Calculated properties

r2SCAN predicts that fcc Rh(111) with 4.0 O atoms per nm², deposited at random and annealed (mean of 2 samples, 100 Å² surface cell) (remark: not checked against measurements) has a share of surface-reflected electrons that conserve k∥ of 0.29 and an interband reflection fraction for electrons of 0.49.
r2SCAN gives hexagonal close-packed Ru(10-11) with randomly deposited, annealed O at an areal density of 16.2 atoms/nm² (mean of 2 samples, cut with its top layer 0.34 Å above the next, 105 Å² surface cell) (remark: not checked against measurements) a share of surface-reflected electrons that conserve k∥ of 0.30 and an interband reflection fraction for electrons of 0.62.
r2SCAN predicts that fcc Al(111) with one adsorbed S atom per cell (111 Å² surface cell) (remark: not checked against measurements) has a share of surface-reflected electrons that conserve k∥ of 0.72 and an interband reflection fraction for electrons of 0.06.
r2SCAN gives Os2Al3-type Ru2Al3(110) carrying a lone N adsorbate in every surface cell (surface cell area 155 Å²) (remark: not checked against measurements) a share of surface-reflected electrons that conserve k∥ of 0.64 and an interband reflection fraction for electrons of 0.40.
r2SCAN gives clean, flat fcc Cu(110) surface (surface cell area 108 Å²) (remark: not checked against measurements) a share of surface-reflected electrons that conserve k∥ of 1 and an interband reflection fraction for electrons of 0.00.
r2SCAN gives D019 Al3Y(0001) under a thin melt-quenched SiO2 layer (film areal density 39×10¹⁴ cm⁻², averaged over 2 structural models, A = 137 Å²) (remark: not checked against measurements; a learned potential made the layer) a share of surface-reflected electrons that conserve k∥ of 0.43 and an interband reflection fraction for electrons of 0.43.
r2SCAN gives pristine, atomically flat bcc Mo(211) (surface cell area 146 Å²) (remark: not checked against measurements) a share of surface-reflected electrons that conserve k∥ of 1 and an interband reflection fraction for electrons of 0.16.
r2SCAN gives thin melt-and-quench TaN overlayer on the (110) surface of CsCl-type IrAl (film areal density 43×10¹⁴ cm⁻², averaged over 2 structural models, A = 101 Å²) (remark: not checked against measurements; a learned potential made the layer; a wider cell would probably scatter more) a share of surface-reflected electrons that conserve k∥ of 0.84 and an interband reflection fraction for electrons of 0.07.
r2SCAN predicts that Al2O3/Mo(110) interface with a thin melt-quenched Al2O3 layer on bcc Mo (film areal density 49×10¹⁴ cm⁻², averaged over 2 structural models, A = 112 Å²) (remark: not checked against measurements; a learned potential made the layer) has a share of surface-reflected electrons that conserve k∥ of 0.40 and an interband reflection fraction for electrons of 0.37.
r2SCAN gives D019 Al3Y(0001) with one adsorbed C atom per cell (surface cell area 137 Å²) (remark: not checked against measurements; includes a change of the whole surface's reconstruction) a share of surface-reflected electrons that conserve k∥ of 0.47 and an interband reflection fraction for electrons of 0.40.
r2SCAN predicts that L10 TiAl(111) with one adsorbed H atom per cell (surface cell area 111 Å²) (remark: not checked against measurements) has a share of surface-reflected electrons that conserve k∥ of 0.81 and an interband reflection fraction for electrons of 0.04.
r2SCAN predicts that Al-terminated θ-CuAl2(110) under a thin melt-quenched SiO2 layer deposited with about 4 extra O atoms per nm² (layer of 43 atoms per nm², mean of 2 samples, cut with its top layer 1.35 Å above the next (Al) layer, termination variant 1, 163 Å² surface cell) (remark: not checked against measurements; a learned potential made the layer) has a share of surface-reflected electrons that conserve k∥ of 0.43 and an interband reflection fraction for electrons of 0.43.